Within HSE12s, NiTaSi in F-43m, cubic (under 15 GPa pressure) is found to have a lowest q = 0 optical phonon frequency ν_opt (minus sign if imaginary) of 270.2 cm⁻¹.

AlNi6Zr in P4/mmm, tetragonal was studied in rMS-RPBEl, where its density of states within about 0.2 eV of the Fermi energy equals 0.713 states/eV per atom.